First-principles data

[rev-vdW-DF2//r2SCAN+rVV10] a-HfO2 with an areal fluorine density of 6.7×10¹⁴ cm⁻², ligand transfer F* + HI → I* + HF, which hands I to a top Hf atom (originally bonded to 5 F and 1 O), 1.19 nm² cell (remark: not checked against measurements; one patch of a glass that a learned potential made; the surface is metastable, as it has a lower form): energy of the most strongly bound state found relative to the separated reactants = -0.55 eV, reaction energy from the deepest bound state found to the separated products = 0.87 eV